Simulation summary

SnSi5C2 (space group Amm2) by PET-OMAD-S (machine-learned potential) → incompressibility 104 GPa
Bi3 Ga3 In2 P2 (space group R3m) by PET-OMAD-S (machine-learned potential) → incompressibility 46 GPa
H4 Pd1 Pt1 Rb4 (space group Cmmm) by GGA-PBEsol → incompressibility 17 GPa
quaternary Heusler CrFeCoGa (space group F-43m) by GGA-PBEsol (remark: doubtful) → incompressibility 191 GPa
Fe2 Na2 O1 Te2 (space group I4/mmm) by GGA-PBEsol → incompressibility 45 GPa
La2Hf2O7 (space group C2/m) by GGA-PBEsol → incompressibility 106 GPa
Au2 In1 Pd1 (space group I4/mmm) by PET-OMat-S (machine-learned potential) → incompressibility 119 GPa
Sr4SbAs3H4 (space group Cm) by GGA-PBEsol → incompressibility 35 GPa
Ga2 Mg1 N4 Sn1 (space group Pmm2) by LDA → incompressibility 161 GPa
Ag1 Cu2 Pt1 (space group I4/mmm) by EAM (force field) → incompressibility 142 GPa
CdSnCl6 (space group R-3) by SevenNet-l3i5 (machine-learned potential) → incompressibility 23 GPa
ordered Rb0.5K0.5TlBr2 (space group P2/m) by PET-MAD-S 1.6 (machine-learned potential) → incompressibility 16 GPa
Al1 Pt1 Sn1 (space group F-43m) by PET-OMat-S (machine-learned potential) → incompressibility 105 GPa
Al1 In5 N1 P5 (space group Cm) by PET-MAD-S 1.6 (machine-learned potential) → incompressibility 74 GPa
As3 Co1 Ni3 Pd2 (space group Amm2) by GGA-PBEsol → incompressibility 187 GPa
Ba4 Pb1 Te5 (space group I4/mmm) by PET-OMat-S (machine-learned potential) → incompressibility 29 GPa